We ran LC-ωPBE-D3(BJ)/SMD//B3LYP-D4 on SiO2 etching by aqueous HF2⁻ plus NH4⁺ (cluster Si(OSiH3)(OH)F-OSiH3, Si-O bond broken) (explicit solvation by 3 extra waters, 1 molar etchant in preassociated form, associative channel) (remark: this method missed its lab check; in ωB97M-V/SMD it lies below a neighboring minimum, so is no barrier from that side; the vibrations don't confirm a saddle) and found that its Gibbs energy of the second transition state relative to the separated reactants (H transfer, 25 °C) is 33.2 kJ/mol. When the aqueous-phase hydrolysis of the Si-O linkage by H3O⁺ in the Si(OH)F2-OSiH3 cluster representing SiO2 (extra explicit waters: 4, etchant: 1 M, mechanism: associative) is calculated with PBE0-D3(BJ)/SMD//B3LYP-D4 (remark: this method missed its lab check; in ωB97M-V/SMD it lies below a neighboring minimum, so is no barrier from that side; probably too high, as the hydronium must stay beside the bond), the Gibbs energy of the second transition state relative to the separated reactants (H transfer, 25 °C) is 48.1 kJ/mol and the Gibbs energy of the third transition state relative to the separated reactants (H transfer, 25 °C) is 50.5 kJ/mol. When the aqueous cleavage of the Si-N bond of SiF3-N(SiH3)2 (a cluster model of silicon nitride) by acetic acid (3 further explicit waters, etchant at 1 mol/L, associative path) is calculated with r2SCAN-D4/SMD//B3LYP-D4 (remark: this method missed its lab check; in ωB97M-V/SMD it lies below a neighboring minimum, so is no barrier from that side), the Gibbs energy of the second transition state relative to the separated reactants (H transfer, 25 °C) is 0.6 kJ/mol. We ran ωB97M-V/SMD//B3LYP-D4 on the aqueous cleavage of the Si-Ge bond of SiH2(GeH3)-GeH3 (a cluster model of SiGe) by HF (4 further explicit waters, etchant at 1 mol/L, associative path) (remark: this method missed its lab check; in ωB97M-V/SMD it lies below a neighboring minimum, so is no barrier from that side) and found that its Gibbs energy of the second transition state relative to the separated reactants (Si-Ge breaks, 25 °C) is 90.4 kJ/mol and its Gibbs energy of the third transition state relative to the separated reactants (H transfer, 25 °C) is 87.9 kJ/mol. When wet-etch cleavage of the Ge–O bond of Ge(GeH3)(OH)2–OGeH3 (Ge native-oxide cluster model) by H3PO4(aq) (extra explicit waters: 3, etchant: 1 M, mechanism: associative) is calculated with r2SCAN-D4/SMD//B3LYP-D4 (remark: this method missed its lab check; no saddle was found, so a constrained structure stands in for it), the Gibbs energy of the second transition state relative to the separated reactants (Ge-O breaks, 25 °C) is 27.0 kJ/mol. When the aqueous cleavage of the Si-O bond of SiF3-OSiH3 (a cluster model of SiO2) by acid hydrolysis with H3O⁺ (6 further explicit waters, etchant at 1 mol/L, associative path) is calculated with ωB97M-V/C-PCM//B3LYP-D4 (remark: this method missed its lab check; in ωB97M-V/SMD it lies below a neighboring minimum, so is no barrier from that side; probably too high, as the hydronium must stay beside the bond), the Gibbs energy of the second transition state relative to the separated reactants (H transfer, 25 °C) is 46.1 kJ/mol. We ran ωB97M-V/SMD//B3LYP-D4 on HF-mediated aqueous cleavage of the Hf-O bond, doped/mixed HfO2 cluster model Hf(OH)3-OZr(OH)3 (3 additional explicit water molecules, 1 M etchant, pathway in which the metal first binds the incoming group) (remark: this method missed its lab check; includes the metal's uptake of water; the metal may hold too few waters; forms with a further bridge, which can be much lower, were left out) and found that its Gibbs energy of the second transition state relative to the separated reactants (Hf-O breaks, 25 °C) is -87.1 kJ/mol and its Gibbs energy of the product complex relative to the separated reactants (25 °C) is -104.0 kJ/mol. We ran ωB97M-V/C-PCM//B3LYP-D4 on the aqueous cleavage of the Si-N bond of Si(NH2)3-NHSiF3 (a cluster model of silicon nitride) by HF with H3O⁺ (3 further explicit waters, etchant at 1 mol/L, its parts already together, associative path) (remark: this method missed its lab check; in ωB97M-V/SMD it lies below a neighboring minimum, so is no barrier from that side) and found that its Gibbs energy of the second transition state relative to the separated reactants (2 H transfers, 25 °C) is -67.7 kJ/mol.